Relaxed structures from a DFT study of Ru substituting for Sc at the coincidence interface of Al3Sc(111) with Ti-terminated TiN(111)

They can include metastable forms and reference structures, such as a clean host or a free molecule. Learned potentials proposed many of the starting structures, and made any amorphous part.

A periodic cell (Al54N36RuSc17Ti48), relaxed in r2SCAN with the first 36 atoms held:
156
Lattice="8.6688 5.0049 0 -8.6688 5.0049 0 0 0 23.9776" pbc="T T T"
N -1.446 0.846 19.349
N 1.444 0.838 19.344
N -2.883 3.336 19.349
N -0.008 3.336 19.349
N 2.896 3.336 19.349
N 5.771 3.336 19.349
N -1.446 5.843 19.344
N 4.334 5.843 19.344
N -4.335 5.851 19.349
N 1.444 5.851 19.349
N 0.007 8.341 19.349
N 2.882 8.341 19.349
Ti 0.006 0.008 20.512
Ti 1.444 2.498 20.512
Ti -5.787 5.013 20.512
Ti -2.884 5.012 20.512
Ti -0.008 5.012 20.512
Ti 2.896 5.012 20.512
Ti 5.772 5.012 20.512
Ti -1.446 7.503 20.512
Ti 4.334 7.503 20.512
Ti -1.446 2.506 20.576
Ti 4.334 2.506 20.576
Ti 1.444 7.511 20.576
Al 0.046 1.645 22.808
Al 2.842 1.645 22.808
Al -7.225 4.228 22.808
Al -1.446 4.228 22.808
Al 4.334 4.228 22.808
Al -2.844 6.65 22.808
Al -0.047 6.65 22.808
Al 5.732 6.65 22.808
Al 2.936 6.65 22.808
Sc -4.335 4.174 23
Sc 1.444 4.174 23
Sc 7.223 4.174 23
Al 0.015 0.014 1.309
Sc -1.444 2.506 1.294
Al 1.445 2.487 1.309
Sc 4.334 2.505 1.294
Al -5.795 5.019 1.31
Al -2.872 5.02 1.307
Al -0.017 5.021 1.308
Al 2.906 5.021 1.307
Al 5.762 5.019 1.308
Al -1.445 7.489 1.306
Sc 1.445 7.513 1.293
Al 4.334 7.489 1.306
Al -1.446 0.843 3.69
Sc 1.444 0.84 3.68
Al -5.782 3.341 3.69
Al -2.889 3.342 3.687
Al -0.003 3.343 3.691
Al 2.891 3.343 3.69
Al 5.776 3.342 3.688
Al -4.336 5.848 3.69
Sc -1.447 5.845 3.667
Al 1.444 5.848 3.688
Sc 4.334 5.846 3.667
Al 0.001 8.346 3.69
Al -2.891 1.683 6.045
Al -1.453 4.174 6.045
Al 4.339 4.174 6.045
Al -2.893 6.688 6.045
Al 0.007 6.677 6.044
Al 2.881 6.678 6.045
Al -0.005 1.678 6.067
Al 2.892 1.678 6.067
Al -7.226 4.174 6.067
Sc -4.348 4.186 6.081
Sc 1.443 4.165 6.083
Sc 7.233 4.186 6.082
Sc -1.478 2.529 8.418
Sc 4.362 2.529 8.418
Al -4.355 2.553 8.44
Al -2.936 5.008 8.439
Al 0.023 4.978 8.439
Al 2.862 4.978 8.441
Al 5.82 5.009 8.438
Sc 1.442 7.481 8.419
Al -1.43 7.558 8.44
Al 0.007 0.013 8.475
Al 1.443 2.501 8.477
Al -5.794 5.021 8.475
Ru 1.44 0.842 10.428
Sc -1.447 5.847 10.688
Sc 4.334 5.847 10.689
Al -1.339 0.843 10.886
Al 2.834 3.25 10.886
Al 0.051 3.25 10.886
Al -5.837 3.438 10.887
Al -2.966 3.387 10.872
Al 5.852 3.387 10.873
Al -4.445 5.848 10.886
Al 1.443 5.761 10.873
Al 0.053 8.442 10.886
Ti -1.483 2.529 13.123
Ti 4.371 2.529 13.123
Ti 1.443 7.47 13.124
Ti 0.026 0.021 13.152
Ti -4.358 2.524 13.155
Ti 1.444 2.476 13.152
Ti -5.807 5.026 13.153
Ti -2.916 5.022 13.155
Ti 0.001 4.981 13.155
Ti 2.886 4.982 13.156
Ti 5.804 5.022 13.155
Ti -1.422 7.529 13.156
N -2.897 1.682 14.329
N -0.015 1.681 14.319
N 2.903 1.681 14.319
N -4.351 4.185 14.322
N -1.457 4.176 14.329
N 1.444 4.158 14.323
N 4.344 4.176 14.329
N 7.238 4.185 14.322
N -2.885 6.687 14.33
N 0.004 6.669 14.329
N 2.883 6.669 14.329
N 1.444 9.164 14.319
Ti -1.44 0.842 15.555
Ti 1.444 0.838 15.556
Ti -5.786 3.344 15.556
Ti -2.896 3.345 15.56
Ti -0.001 3.334 15.555
Ti 2.889 3.333 15.556
Ti 5.785 3.345 15.559
Ti -4.341 5.847 15.555
Ti -1.445 5.843 15.554
Ti 1.444 5.836 15.559
Ti 4.333 5.843 15.554
Ti 0.005 8.349 15.556
N 0 0.005 16.837
N -4.338 2.508 16.837
N -1.45 2.51 16.839
N 1.444 2.506 16.837
N 4.338 2.51 16.839
N -5.781 5.01 16.836
N -2.893 5.011 16.837
N -0.001 5.006 16.837
N 2.889 5.006 16.837
N 5.781 5.011 16.837
N -1.443 7.513 16.837
N 1.444 7.506 16.839
Ti -2.893 1.672 18.115
Ti 0 1.672 18.115
Ti 2.888 1.672 18.116
Ti -7.225 4.175 18.116
Ti -4.336 4.176 18.117
Ti -1.446 4.178 18.116
Ti 1.444 4.175 18.117
Ti 4.334 4.177 18.116
Ti 7.224 4.176 18.117
Ti -2.888 6.677 18.115
Ti -0.003 6.676 18.116
Ti 2.89 6.676 18.115

A periodic cell (Al54N36RuSc17Ti48), relaxed in r2SCAN with the first 36 atoms held:
156
Lattice="8.6688 5.0049 0 -8.6688 5.0049 0 0 0 23.9776" pbc="T T T"
N -1.446 0.846 19.349
N 1.444 0.838 19.344
N -2.883 3.336 19.349
N -0.008 3.336 19.349
N 2.896 3.336 19.349
N 5.771 3.336 19.349
N -1.446 5.843 19.344
N 4.334 5.843 19.344
N -4.335 5.851 19.349
N 1.444 5.851 19.349
N 0.007 8.341 19.349
N 2.882 8.341 19.349
Ti 0.006 0.008 20.512
Ti 1.444 2.498 20.512
Ti -5.787 5.013 20.512
Ti -2.884 5.012 20.512
Ti -0.008 5.012 20.512
Ti 2.896 5.012 20.512
Ti 5.772 5.012 20.512
Ti -1.446 7.503 20.512
Ti 4.334 7.503 20.512
Ti -1.446 2.506 20.576
Ti 4.334 2.506 20.576
Ti 1.444 7.511 20.576
Al 0.046 1.645 22.808
Al 2.842 1.645 22.808
Al -7.225 4.228 22.808
Al -1.446 4.228 22.808
Al 4.334 4.228 22.808
Al -2.844 6.65 22.808
Al -0.047 6.65 22.808
Al 5.732 6.65 22.808
Al 2.936 6.65 22.808
Sc -4.335 4.174 23
Sc 1.444 4.174 23
Sc 7.223 4.174 23
Al 0.018 0.018 1.3
Sc -1.446 2.507 1.312
Al 1.443 2.482 1.299
Sc 4.333 2.507 1.29
Al -5.797 5.02 1.297
Al -2.871 5.023 1.299
Al -0.02 5.022 1.3
Al 2.905 5.02 1.297
Al 5.758 5.022 1.3
Al -1.446 7.492 1.297
Sc 1.444 7.512 1.291
Al 4.333 7.487 1.299
Sc 1.447 0.839 3.655
Al -1.448 0.853 3.698
Al -2.883 3.339 3.697
Al -0.013 3.338 3.698
Al 2.891 3.337 3.677
Al 5.77 3.345 3.675
Sc 4.326 5.844 3.652
Al -4.333 5.854 3.675
Sc -1.447 5.852 3.65
Al 1.439 5.853 3.675
Al 0.004 8.349 3.676
Al 2.883 8.342 3.677
Sc -4.385 4.206 6.03
Sc 1.487 4.206 6.031
Sc -1.448 9.134 6.03
Al -2.841 1.71 6.091
Al -0.061 1.71 6.096
Al 2.864 1.683 6.059
Al -1.448 4.123 6.085
Al -7.244 4.193 6.061
Al 4.348 4.194 6.059
Al -2.888 6.66 6.056
Al -0.007 6.66 6.058
Al 2.907 6.689 6.06
Al -0.086 0.096 8.393
Al -4.213 2.537 8.392
Al 1.322 2.54 8.395
Sc 4.33 2.512 8.433
Al -2.852 4.89 8.391
Al -0.042 4.894 8.39
Al -5.748 4.994 8.412
Al 2.853 4.994 8.412
Al 5.859 5.102 8.391
Sc 1.442 7.517 8.433
Al -1.449 7.558 8.414
Ru -1.432 2.484 8.889
Sc -7.195 5.827 10.672
Sc 4.303 5.826 10.672
Sc -1.446 5.881 10.672
Al -1.445 0.839 10.883
Al -2.886 3.339 10.876
Al -0.003 3.34 10.879
Al -5.705 3.37 10.854
Al 2.813 3.37 10.855
Al 5.839 3.392 10.855
Al -4.323 5.767 10.853
Al 1.431 5.767 10.853
Al -0.063 8.398 10.855
Ti 4.334 2.507 13.079
Ti 1.444 7.512 13.079
Ti -0.003 0.001 13.163
Ti -4.335 2.511 13.162
Ti -1.446 2.507 13.164
Ti 1.446 2.511 13.162
Ti -5.769 5.003 13.167
Ti -2.894 5.008 13.161
Ti 0.004 5.008 13.162
Ti 2.879 5.004 13.168
Ti 5.781 5.006 13.163
Ti -1.445 7.523 13.168
N -2.889 1.673 14.334
N -0.002 1.673 14.335
N 2.896 1.677 14.325
N -4.331 4.173 14.332
N -1.446 4.174 14.334
N 1.441 4.173 14.332
N 4.334 4.166 14.325
N 7.224 4.179 14.333
N -2.898 6.681 14.325
N 0.008 6.681 14.325
N 2.881 6.683 14.325
N 1.444 9.171 14.325
Ti 1.44 0.84 15.558
Ti -5.779 3.34 15.557
Ti -2.896 3.343 15.569
Ti 0.005 3.344 15.568
Ti 2.889 3.34 15.558
Ti 5.779 3.34 15.557
Ti -4.334 5.843 15.557
Ti -1.445 5.838 15.558
Ti 1.444 5.843 15.557
Ti 4.338 5.845 15.558
Ti 7.224 5.836 15.568
Ti -0.001 8.345 15.558
N 0.001 0.002 16.84
N -4.337 2.506 16.84
N -1.445 2.506 16.843
N 1.446 2.506 16.84
N 4.334 2.506 16.837
N -5.778 5.008 16.837
N -2.891 5.011 16.84
N 0 5.011 16.84
N 2.887 5.008 16.837
N 5.777 5.007 16.84
N -1.445 7.513 16.837
N 1.444 7.511 16.838
Ti -2.893 1.671 18.118
Ti 0.001 1.671 18.118
Ti 2.887 1.671 18.116
Ti -7.225 4.177 18.116
Ti -4.334 4.174 18.119
Ti -1.446 4.178 18.119
Ti 1.443 4.175 18.119
Ti 4.333 4.177 18.116
Ti 7.223 4.176 18.119
Ti -2.889 6.677 18.115
Ti -0.003 6.676 18.116
Ti 2.89 6.676 18.115

A slab (Al54N36RuSc17Ti48, net moment 7.5 μB), relaxed in r2SCAN with the first 36 atoms held:
156
Lattice="8.6688 5.0049 0 -8.6688 5.0049 0 0 0 34.71" pbc="T T F"
N -1.446 0.846 12.681
N 1.444 0.838 12.676
N -2.883 3.336 12.681
N -0.008 3.336 12.681
N 2.896 3.336 12.681
N 5.771 3.336 12.681
N -1.446 5.843 12.676
N 4.333 5.843 12.676
N -4.336 5.851 12.681
N 1.444 5.851 12.681
N 0.006 8.341 12.681
N 2.881 8.341 12.681
Ti 0.006 0.007 13.844
Ti 1.444 2.498 13.844
Ti -5.787 5.012 13.844
Ti -2.884 5.012 13.844
Ti -0.008 5.012 13.844
Ti 2.895 5.012 13.844
Ti 5.772 5.012 13.844
Ti -1.446 7.503 13.844
Ti 4.333 7.503 13.844
Ti -1.446 2.506 13.908
Ti 4.334 2.506 13.908
Ti 1.444 7.511 13.908
Al 0.046 1.645 16.14
Al 2.842 1.645 16.14
Al -7.225 4.228 16.14
Al -1.446 4.228 16.14
Al 4.334 4.228 16.14
Al -2.844 6.65 16.14
Al -0.048 6.65 16.14
Al 5.732 6.65 16.14
Al 2.935 6.65 16.14
Sc -4.336 4.174 16.332
Sc 1.444 4.174 16.332
Sc 7.223 4.174 16.332
Ti 0 0.002 6.499
Ti -4.335 2.505 6.499
Ti -1.445 2.505 6.501
Ti 1.445 2.505 6.499
Ti 4.334 2.505 6.501
Ti -5.78 5.007 6.499
Ti -2.89 5.007 6.499
Ti 0 5.007 6.499
Ti 2.889 5.007 6.499
Ti 5.779 5.007 6.499
Ti -1.445 7.51 6.499
Ti 1.445 7.51 6.501
N -2.89 1.672 7.662
N -0.001 1.672 7.663
N 2.889 1.672 7.662
N -7.225 4.174 7.662
N -4.335 4.174 7.662
N -1.445 4.174 7.662
N 1.444 4.174 7.662
N 4.334 4.174 7.662
N 7.223 4.174 7.662
N -2.89 6.676 7.663
N -0.001 6.677 7.662
N 2.889 6.676 7.663
Ti -1.446 0.837 8.893
Ti 1.444 0.837 8.891
Ti -5.78 3.34 8.893
Ti -2.891 3.34 8.893
Ti 0 3.34 8.893
Ti 2.888 3.34 8.893
Ti 5.779 3.34 8.893
Ti -4.335 5.842 8.893
Ti -1.446 5.842 8.891
Ti 1.444 5.842 8.893
Ti 4.334 5.842 8.891
Ti -0.001 8.345 8.894
N -0.002 0.003 10.173
N -4.335 2.507 10.173
N -1.446 2.506 10.175
N 1.444 2.507 10.173
N 4.333 2.506 10.175
N -5.779 5.008 10.173
N -2.891 5.008 10.173
N 0 5.008 10.173
N 2.888 5.008 10.173
N 5.779 5.008 10.173
N -1.446 7.512 10.173
N 1.444 7.511 10.175
Ti -2.892 1.671 11.452
Ti 0 1.671 11.451
Ti 2.887 1.671 11.451
Ti -7.225 4.176 11.452
Ti -4.336 4.175 11.453
Ti -1.446 4.176 11.451
Ti 1.444 4.175 11.453
Ti 4.333 4.176 11.451
Ti 7.223 4.175 11.453
Ti -2.889 6.676 11.451
Ti -0.002 6.676 11.452
Ti 2.89 6.676 11.451
Al 0.015 0.016 18.609
Sc -1.445 2.507 18.594
Al 1.443 2.486 18.609
Sc 4.332 2.506 18.594
Al -5.797 5.02 18.61
Al -2.872 5.022 18.608
Al -0.019 5.023 18.609
Al 2.906 5.023 18.608
Al 5.758 5.021 18.609
Al -1.447 7.489 18.607
Sc 1.444 7.514 18.593
Al 4.333 7.489 18.608
Al -1.449 0.842 20.982
Sc 1.442 0.841 20.966
Al -5.782 3.343 20.982
Al -2.889 3.342 20.984
Al -0.003 3.345 20.982
Al 2.887 3.345 20.982
Al 5.771 3.342 20.985
Al -4.336 5.847 20.981
Sc -1.448 5.847 20.964
Sc 4.332 5.847 20.962
Al 1.442 5.852 20.984
Al -0.004 8.348 20.981
Al -2.894 1.679 23.34
Al -0.008 1.68 23.339
Al 2.89 1.68 23.34
Al -7.228 4.177 23.341
Al -1.451 4.181 23.343
Al 4.332 4.182 23.341
Al -2.892 6.684 23.342
Al -0.003 6.681 23.341
Al 2.885 6.681 23.34
Sc -4.341 4.183 23.356
Sc 1.44 4.177 23.357
Sc 7.222 4.182 23.356
Al -0.012 0.006 25.71
Sc -1.462 2.522 25.686
Al 1.441 2.523 25.709
Sc 4.342 2.523 25.687
Al -4.346 2.552 25.744
Al -5.778 5.012 25.71
Al -2.928 5.003 25.748
Al 0.022 4.995 25.746
Al 2.857 4.993 25.744
Al 5.807 5.004 25.743
Sc 1.44 7.502 25.688
Al -1.444 7.557 25.746
Ru 1.438 0.848 27.599
Sc -1.45 5.854 28.023
Sc 4.329 5.854 28.017
Al -1.38 0.83 28.147
Al 0.05 3.293 28.149
Al 2.831 3.293 28.147
Al -5.807 3.427 28.155
Al -2.941 3.377 28.2
Al 5.819 3.379 28.2
Al -4.412 5.834 28.153
Al 1.44 5.797 28.193
Al 0.015 8.433 28.154

A slab (Al54N36RuSc17Ti48, net moment 7.5 μB), relaxed in r2SCAN with the first 36 atoms held:
156
Lattice="8.6688 5.0049 0 -8.6688 5.0049 0 0 0 34.71" pbc="T T F"
N -1.446 0.846 12.681
N 1.444 0.838 12.676
N -2.883 3.336 12.681
N -0.008 3.336 12.681
N 2.896 3.336 12.681
N 5.771 3.336 12.681
N -1.446 5.843 12.676
N 4.333 5.843 12.676
N -4.336 5.851 12.681
N 1.444 5.851 12.681
N 0.006 8.341 12.681
N 2.881 8.341 12.681
Ti 0.006 0.007 13.844
Ti 1.444 2.498 13.844
Ti -5.787 5.012 13.844
Ti -2.884 5.012 13.844
Ti -0.008 5.012 13.844
Ti 2.895 5.012 13.844
Ti 5.772 5.012 13.844
Ti -1.446 7.503 13.844
Ti 4.333 7.503 13.844
Ti -1.446 2.506 13.908
Ti 4.334 2.506 13.908
Ti 1.444 7.511 13.908
Al 0.046 1.645 16.14
Al 2.842 1.645 16.14
Al -7.225 4.228 16.14
Al -1.446 4.228 16.14
Al 4.334 4.228 16.14
Al -2.844 6.65 16.14
Al -0.048 6.65 16.14
Al 5.732 6.65 16.14
Al 2.935 6.65 16.14
Sc -4.336 4.174 16.332
Sc 1.444 4.174 16.332
Sc 7.223 4.174 16.332
Ti 0 0.002 6.499
Ti -4.335 2.505 6.499
Ti -1.445 2.505 6.501
Ti 1.445 2.505 6.499
Ti 4.334 2.505 6.501
Ti -5.78 5.007 6.499
Ti -2.89 5.007 6.499
Ti 0 5.007 6.499
Ti 2.889 5.007 6.499
Ti 5.779 5.007 6.499
Ti -1.445 7.509 6.499
Ti 1.445 7.51 6.501
N -2.89 1.672 7.662
N -0.001 1.671 7.662
N 2.889 1.672 7.662
N -7.225 4.174 7.662
N -4.335 4.174 7.662
N -1.446 4.174 7.662
N 1.444 4.174 7.662
N 4.334 4.174 7.662
N 7.223 4.174 7.662
N -2.89 6.676 7.663
N -0.001 6.677 7.662
N 2.889 6.676 7.662
Ti -1.446 0.837 8.893
Ti 1.444 0.837 8.891
Ti -5.78 3.34 8.893
Ti -2.891 3.34 8.893
Ti 0 3.34 8.893
Ti 2.888 3.34 8.893
Ti 5.779 3.34 8.893
Ti -4.335 5.842 8.893
Ti -1.446 5.842 8.891
Ti 1.444 5.842 8.893
Ti 4.334 5.842 8.891
Ti -0.001 8.345 8.893
N -0.002 0.003 10.173
N -4.335 2.507 10.173
N -1.446 2.506 10.175
N 1.444 2.507 10.173
N 4.334 2.506 10.175
N -5.779 5.008 10.173
N -2.891 5.008 10.173
N 0 5.008 10.173
N 2.888 5.008 10.173
N 5.779 5.008 10.173
N -1.446 7.512 10.173
N 1.444 7.511 10.175
Ti -2.892 1.671 11.451
Ti 0 1.671 11.451
Ti 2.887 1.671 11.452
Ti -7.225 4.176 11.451
Ti -4.336 4.174 11.453
Ti -1.446 4.176 11.451
Ti 1.444 4.175 11.453
Ti 4.333 4.176 11.452
Ti 7.223 4.175 11.453
Ti -2.89 6.676 11.452
Ti -0.002 6.676 11.452
Ti 2.89 6.676 11.451
Al 0.018 0.018 18.607
Sc -1.446 2.508 18.596
Al 1.444 2.484 18.607
Sc 4.333 2.508 18.591
Al -5.799 5.022 18.608
Al -2.871 5.024 18.607
Al -0.02 5.024 18.609
Al 2.907 5.023 18.608
Al 5.758 5.022 18.607
Al -1.446 7.49 18.609
Sc 1.445 7.514 18.592
Al 4.332 7.488 18.608
Al -1.447 0.85 20.983
Sc 1.438 0.845 20.964
Al -5.786 3.345 20.979
Al -2.885 3.341 20.985
Al -0.008 3.34 20.983
Al 2.892 3.345 20.979
Al 5.776 3.341 20.98
Sc -1.446 5.84 20.966
Al -4.339 5.853 20.978
Al 1.446 5.852 20.978
Sc 4.338 5.851 20.965
Al -0.001 8.345 20.979
Al -2.879 1.687 23.336
Al -0.015 1.686 23.332
Sc -4.352 4.191 23.341
Al -1.448 4.165 23.338
Sc 1.456 4.19 23.34
Sc -1.447 9.171 23.341
Al 2.87 1.673 23.352
Al -7.231 4.199 23.354
Al 4.336 4.2 23.355
Al -2.878 6.673 23.355
Al -0.015 6.671 23.355
Al 2.904 6.677 23.353
Ru -1.437 2.506 25.305
Al -0.051 0.085 25.726
Al -4.245 2.52 25.726
Al 1.352 2.521 25.724
Sc 4.327 2.515 25.667
Al -2.853 4.934 25.729
Al -0.043 4.937 25.727
Al -5.737 4.991 25.742
Al 2.841 4.99 25.741
Al 5.825 5.09 25.727
Sc 1.444 7.521 25.667
Al -1.449 7.575 25.742
Al -1.449 0.923 28.037
Al -2.824 3.309 28.036
Al -0.076 3.307 28.03
Al -5.74 3.35 28.133
Al 2.843 3.348 28.129
Al 5.795 3.387 28.124
Sc -7.18 5.827 28.063
Al -4.316 5.825 28.129
Al 1.419 5.819 28.125
Sc 4.283 5.826 28.065
Sc -1.449 5.908 28.067
Al -0.026 8.394 28.128

A slab (Al54N36RuSc17Ti48, net moment 4.4 μB), relaxed in r2SCAN with the first 36 atoms held:
156
Lattice="8.6688 5.0049 0 -8.6688 5.0049 0 0 0 34.71" pbc="T T F"
N -1.446 0.846 12.681
N 1.444 0.838 12.676
N -2.883 3.336 12.681
N -0.008 3.336 12.681
N 2.896 3.336 12.681
N 5.771 3.336 12.681
N -1.446 5.843 12.676
N 4.333 5.843 12.676
N -4.336 5.851 12.681
N 1.444 5.851 12.681
N 0.006 8.341 12.681
N 2.881 8.341 12.681
Ti 0.006 0.007 13.844
Ti 1.444 2.498 13.844
Ti -5.787 5.012 13.844
Ti -2.884 5.012 13.844
Ti -0.008 5.012 13.844
Ti 2.895 5.012 13.844
Ti 5.772 5.012 13.844
Ti -1.446 7.503 13.844
Ti 4.333 7.503 13.844
Ti -1.446 2.506 13.908
Ti 4.334 2.506 13.908
Ti 1.444 7.511 13.908
Al 0.046 1.645 16.14
Al 2.842 1.645 16.14
Al -7.225 4.228 16.14
Al -1.446 4.228 16.14
Al 4.334 4.228 16.14
Al -2.844 6.65 16.14
Al -0.048 6.65 16.14
Al 5.732 6.65 16.14
Al 2.935 6.65 16.14
Sc -4.336 4.174 16.332
Sc 1.444 4.174 16.332
Sc 7.223 4.174 16.332
Ru 1.443 0.839 4.708
Ti 0.053 0.034 6.476
Ti 1.444 2.443 6.476
Ti -4.335 2.517 6.5
Ti -1.424 2.493 6.484
Ti 4.313 2.493 6.484
Ti -5.834 5.039 6.475
Ti -2.901 5.001 6.5
Ti 0.011 5.001 6.5
Ti 2.878 5.001 6.5
Ti 5.79 5 6.5
Ti -1.445 7.523 6.5
Ti 1.444 7.534 6.485
N -2.886 1.67 7.647
N -1.442 4.171 7.647
N 4.331 4.171 7.648
N -2.895 6.675 7.647
N 0 6.68 7.648
N 2.888 6.681 7.648
N -0.001 1.672 7.694
N 2.889 1.672 7.693
N -7.225 4.174 7.693
N -4.32 4.165 7.663
N 1.444 4.192 7.664
N 7.208 4.165 7.663
Ti 1.444 0.837 8.925
Ti -5.765 3.336 8.895
Ti -2.876 3.331 8.889
Ti 5.764 3.331 8.889
Ti 0.004 3.355 8.894
Ti 2.884 3.355 8.895
Ti -4.324 5.83 8.895
Ti -1.446 5.842 8.879
Ti 4.334 5.842 8.879
Ti 7.212 5.83 8.895
Ti 1.444 5.859 8.889
Ti -0.016 8.341 8.895
N -4.331 2.504 10.17
N -1.44 2.503 10.175
N 1.444 2.513 10.18
N 4.328 2.503 10.175
N -5.774 5.005 10.18
N -2.887 5.005 10.17
N 0 5.013 10.17
N 2.888 5.013 10.17
N 5.775 5.005 10.17
N 8.662 5.005 10.18
N -1.45 7.509 10.17
N 1.444 7.517 10.175
Ti -2.893 1.672 11.45
Ti -1.447 4.177 11.45
Ti 4.334 4.176 11.449
Ti -2.889 6.677 11.45
Ti -0.002 6.675 11.45
Ti 2.889 6.676 11.449
Ti -0.001 1.672 11.451
Ti 2.889 1.672 11.451
Ti -7.225 4.174 11.451
Ti -4.336 4.175 11.452
Ti 1.444 4.174 11.452
Ti 7.223 4.175 11.452
Al 0.017 0.017 18.61
Sc -1.446 2.507 18.59
Al 1.443 2.483 18.61
Sc 4.333 2.507 18.591
Al -5.799 5.021 18.612
Al -2.873 5.022 18.609
Al -0.019 5.021 18.61
Al 2.906 5.022 18.609
Al 5.76 5.02 18.611
Al -1.446 7.488 18.607
Sc 1.443 7.511 18.591
Al 4.332 7.488 18.608
Al -1.448 0.846 20.984
Sc 1.441 0.841 20.971
Al -5.787 3.342 20.985
Al -2.891 3.342 20.981
Al -0.005 3.341 20.984
Al 2.888 3.342 20.983
Al 5.772 3.343 20.982
Sc -1.448 5.846 20.966
Sc 4.331 5.846 20.965
Al -4.338 5.851 20.984
Al 1.442 5.85 20.981
Al -0.001 8.348 20.983
Al -2.89 1.675 23.335
Al -1.445 4.178 23.337
Al 4.325 4.179 23.336
Al -2.898 6.678 23.338
Al -0.006 6.687 23.337
Al 2.887 6.687 23.336
Al -0.003 1.677 23.351
Al 2.884 1.676 23.35
Al -7.229 4.182 23.351
Sc -4.345 4.184 23.36
Sc 1.439 4.174 23.363
Sc 7.224 4.184 23.362
Al -4.348 2.546 25.734
Sc -1.464 2.522 25.664
Sc 4.337 2.522 25.664
Al -2.927 5.007 25.739
Al 0.012 4.999 25.737
Al 2.861 4.998 25.736
Al 5.799 5.009 25.736
Sc 1.437 7.506 25.665
Al -1.448 7.551 25.735
Al -5.812 5.031 25.848
Al 0.017 0.026 25.854
Al 1.438 2.486 25.854
Sc -1.455 5.857 28.03
Sc 4.324 5.858 28.027
Al -5.702 3.361 28.087
Al 0.032 3.425 28.094
Al 2.837 3.426 28.091
Al -4.307 5.779 28.091
Al 7.174 5.78 28.09
Al -0.099 8.361 28.091
Al -2.891 3.349 28.197
Al 5.758 3.35 28.2
Al 1.435 5.868 28.198
